Computed values

crystal & symmetry & case & theory & mean radial displacement of the defect's first coordination shell (positive outward) [Å] & maximum atomic displacement in the host lattice [Å] \\
\hline
hexagonal yttrium gold silicide YAuSi & P6$_3$mc & neutral Au-site vacancy (V$_{Au}$), 24-site supercell & r2SCAN meta-GGA & -0.097 & 0.109 \\